With r2SCAN+rVV10 on rescaled r2SCAN geometries, we obtain for helium trapped by the nickel vacancy in dinickel silicide in Pnma, orthorhombic (minimum-energy Ni position, He coordination: 5 Si + 8 Ni) (remark: not checked against measurements; includes the vacancy's move to another kind of site) a binding energy Eb between the vacancy and the He interstitial (zero-point vibrations omitted, positive if binding is favourable) of 2.99 eV and an Eb(He–vacancy) for interstitial He (positive = bound, incl. r²SCAN ZPE) of 3.01 eV.
Calculations on He trapped at a vacancy of N in ZrN in Fm-3m (He next to 3 Zr and 3 N) with RPBE on rescaled r2SCAN geometries (remark: not checked against measurements) yield a binding energy Eb between the vacancy and the He interstitial (zero-point vibrations omitted, positive if binding is favourable) of 0.81 eV and an Eb(He–vacancy) for interstitial He (positive = bound, incl. r²SCAN ZPE) of 0.84 eV.